Calculated properties

* TaW (#2), Mo_Ta center (site 3 of 4), substituted fraction x = 1/16: r2SCAN+SOC mean density of states in a window of roughly ±0.4 eV centred on E_F 0.654 states/eV per atom
* Cd2SeTe (I-42d): BLYP cell volume per atom 35.4 Å3/atom
* VRuCoSi3 (#160): hybrid DFT (HSE06) mean density of states in a window of roughly ±0.4 eV centred on E_F 0.355 states/eV per atom
* WMoCr (P3m1), (11-20) surface, 6.5 Å film: hybrid DFT (HSE06) electron work function 4.86 eV
* AuInTe2 (Pccm), sheet, 1 layer: r2SCAN+rVV10 formation energy from the elements -0.14 eV/atom
* Ca3CoIn3Sn2 (#189), Mg_Sn center, substituted fraction x = 1/6: vdW-DF-cx (remark: doubtful: it includes the strain energy of another functional's geometry) ΔE_sub 0.98 eV
* In5GaNAs5 (#1), neutral V_As center (site 4 of 5), supercell of 24 atoms: DFT (r2SCAN) average outward breathing displacement of the defect's nearest neighbours -0.084 Å, maximum host-atom displacement Δr_max 0.532 Å
* Mg3PtGa3Ge2 (P-62m), (10-10) surface, 17.5 Å film: DFT (r2SCAN) average distance from each atom to its closest neighbor 2.612 Å, slab thickness d between the centres of the outermost atoms 16.03 Å, minimum distance between any two atoms 2.518 Å
* Cs2SiH6 (Fm-3m), (110) surface, 8.9 Å film: DFT (LDA) calculated band-gap energy 1.47 eV
* Zr4NiS8 (C2/m), (100) surface, 8.4 Å film: DFT-PBEsol E_surf 1.47 J/m^2
* Cs2KMoCl6 (#225): DFT-PBEsol direction-averaged hole mass m_h (harmonic mean) 2.890 m_0, largest local spin magnetic moment μ_spin 1.904 Bohr magnetons
* LiVSe2 (#160): DFT-PBEsol direction-averaged hole mass m_h (harmonic mean) 1.274 m_0, VRH shear modulus G 48.58 GPa, isotropic Young's modulus in the Voigt–Reuss–Hill (VRH) scheme 118.3 GPa, C11 158.1 GPa, C12 39.46 GPa
* KAg3Te2(1 1 0) (#12), 4.3 Å thick layer: PBEsol+D3(BJ) IP 4.42 eV
* Sr2Ga2Al(0 1 0) (#12), 4.6 Å thick layer: WC (remark: doubtful) mean density of states in a window of roughly ±0.2 eV centred on E_F 0.572 states/eV per atom
* TiTe2 (#166): HSE06+D3(BJ) mean density of states in a window of roughly ±0.4 eV centred on E_F 0.301 states/eV per atom
* IrPd2Sn4 (R-3m), (10-11) surface, 10.8 Å film: vdW-DF2 (remark: doubtful: it includes the strain energy of another functional's geometry) E_surf 0.56 J/m^2
* Li6AsBi (#38): SevenNet-0 (machine-learned potential) cell volume per atom 18.9 Å3/atom
* ScTiPd3Au4 (Cm): r2SCAN+rVV10+SOC calculated band-gap energy 0.00 eV
* Zr5MoRh4 (P4/mmm): DFT (LDA) mean density of states in a window of roughly ±0.2 eV centred on E_F 0.829 states/eV per atom
* Cd4FeOTe4 (#82): SevenNet-l3i5 (machine-learned potential) cell volume per atom 30.0 Å3/atom
* BaSiF6(1 1 0) (#225), 12.1 Å thick layer: rev-vdW-DF2 electron affinity 2.86 eV
* Be2Ge2P3As (C2), B substituting for Be, 1 in 8: rev-vdW-DF2 (remark: doubtful: it includes the strain energy of another functional's geometry) ΔE_sub 1.36 eV
* TlPO3(0 0 1) (#14), 6.0 Å thick layer: r2SCAN+rVV10 calculated band-gap energy 4.38 eV
* Cd7SnS2Se6 (#1), neutral V_S center (next to 4 Cd and 2 Sn), relative to the pure elements, supercell of 32 atoms: hybrid DFT (HSE06) (remark: doubtful: it includes the strain energy of another functional's geometry) energy of formation 2.27 eV